First-principles data

ωB97M-V//r2SCAN+rVV10 gives the reaction O-H* + AlCl3 → O-AlCl2* + HCl (first ligand exchange) on OH-covered a-Ta₂O₅ with 4.7 OH nm⁻² (1.27 nm² cell) (remark: r2SCAN+rVV10 missed its lab check on barriers; a higher saddle may lie on the way; one patch of a glass that a learned potential made; other bonds change too) a forward reaction barrier from the adsorbed state of 1.18 eV. r2SCAN+rVV10 predicts that the reaction Nb-O + H2S → Nb-SH + H-O of one molecule with one Nb-O bond in Nb₂O₅ glass (at one 2.01 Å bond picked as typical, with the attacked Nb bonded to 5 O, and the leaving O to 2 Nb at an angle of 141° to the bond) (remark: barely checked against measurements; a learned potential made the glass; other bonds change too; probably about 0.2 eV too low, to judge by coupled cluster on molecules; the search is unsure in glasses with a metal; includes the molecule's move from another atom, where it may react more easily; the attacked bond doesn't fully break) has a barrier height from the molecule's lowest-energy configuration adjacent to the bond of 1.03 eV. RPBE//r2SCAN+rVV10 gives the reaction Hf-O-H* + SiH(NMe2)3 → Hf-O-SiH(NMe2)2* + HNMe2 (next cycle's ligand exchange; following O-H* + HfCl4 → O-HfCl3* + HCl and then O-HfCl3* + H2O → O-HfCl2(OH)* + HCl and then O-HfCl2(OH)* + H2O → O-HfCl(OH)2* + HCl and then O-HfCl(OH)2* + H2O → O-Hf(OH)3* + HCl; the grafted Hf is bonded to one O and one OH of the surface) on hydroxylated (101) surface of α-cristobalite SiO₂, 4.9 OH nm⁻², all single silanols (1.63 nm² cell) (remark: r2SCAN+rVV10 missed its lab check on barriers) an Ea,fwd, largest local-minimum-to-saddle rise of 0.66 eV and a reverse activation energy, taken as the largest rise from a minimum to a saddle point of 1.19 eV. rev-vdW-DF2//r2SCAN+rVV10 gives the etch step (*N)2(*NH)SiCl + HF(g) + H2O(g) → (*N)2(*NH)SiF + HCl(g) + H2O(g) (HF replacing Cl, with H2O as the proton's relay) on (0001) surface of β-Si₃N₄ terminated by NH₂ (6.0 nm⁻²) and NH (6.0 nm⁻²) (1.50 nm² cell) (remark: r2SCAN+rVV10 missed its lab check on barriers; a higher saddle may lie on the way) a ΔE‡ relative to the adsorbed reactants of 1.76 eV. rev-vdW-DF2//r2SCAN+rVV10 gives the etch step *Zn + *SH + HF(g) + H2O(g) → *Zn-F + H2O(g) + H2S(g) (HF turning SH into H2S, with H2O as the proton's relay) on zinc-blende ZnS(110), with one H2S for each top Zn, a third of them split into SH and H (1.22 nm² cell) (remark: not checked against measurements; a lower path may exist; the reference surface relaxed to a lower form) an intrinsic barrier from the adsorbed state of 1.06 eV and a saddle-point energy relative to the separated reactants of -0.03 eV. r2SCAN+rVV10 predicts that the reaction Ga-O + CH3OH → Ga-OCH3 + H-O of one molecule with one Ga-O bond in InGaZnO₄ glass (at one 1.84 Å bond picked for a low product, with the attacked Ga bonded to 4 O, and the leaving O to 2 Ga and 1 Zn at angles of 111° and 123° to the bond) (remark: barely checked against measurements; a learned potential made the glass; other bonds change too; probably about 0.2 eV too low, to judge by coupled cluster on molecules; the search is unsure in glasses with a metal; includes the molecule's move from another atom, where it may react more easily) has a barrier height from the molecule's lowest-energy configuration adjacent to the bond of 0.76 eV. HSE06-D3(BJ)//r2SCAN+rVV10 predicts that the etch step *ZnF2 + *O + HF(g) + HF(g) → *ZnF2-F + *O-H + HF(g), where F is shared with Zn and Zn (HF splitting its H-F bond over ZnF2 and O, with a second HF as the proton's relay) on fluorinated wurtzite ZnO(0001), with 5.6 bridging F per nm² (1.08 nm² cell) (remark: not checked against measurements; a barrierless path may exist; a higher saddle may lie on the way; the polar slab has an unscreened field; the saddle covers only a later part of the step) has a ΔE‡ relative to the adsorbed reactants of 0.51 eV and a saddle-point energy relative to the separated-reactant asymptote of -1.28 eV. r2SCAN+rVV10 predicts that the etch step Cl(g) → Cl (on its neighbour Si), with none of the surface's bonds parted (the first reaction of Cl• near the C-Si back bond of (*Si)2(*SiCl)CCl; C in place of the reacting Si atom) on silicon (100)-(2×1) with a single chlorine on each dimer atom (1.18 nm² cell) (remark: this method missed its lab check on barriers; a structure isn't fully relaxed; another bond may react more easily; its electronic state is in doubt; semilocal DFT tends to lower or remove radicals' barriers; the etchant has already bound at the start; the saddle may be that of another motion) has an Ea from the initial state of the path of 0.14 eV.